According to r²SCAN+rVV10, initially bare Nb(110), after adsorbing 1.1 F per nm² (0.92 nm² cell) (remark: from a provisional projection) has a mean F-Nb ICOHP for added F bonded to 3 Nb of -2.16 eV and a mean fluorine–niobium bond order (ICOBI) for added fluorine bound to 3 Nb of 0.23.